Formula	System	Functional	Remark	Standard deviation σ of the entire In, Ga and H hyperfine pattern in ESR [mT]	Residual In, Ga and H hyperfine-induced ESR width without the dominant nucleus (SD of the full spectrum about its centre) [mT]	Participation ratio P of the spin distribution (~170-atom cell, whole cell = 1)
amorphous InGaZnO4 generated with a cooling rate of 270 K/ps	interstitial H (charge 0; as H on metal; nearest metals Zn at 1.8 Å, Ga at 2.0 Å, Zn at 2.7 Å, In at 3.1 Å and Ga at 3.1 Å)	r2SCAN meta-GGA	not checked against measurements; a learned potential made the glass; the structure isn't a minimum in HSE06; this form is never the stable one in HSE06	19.3	7.6	0.033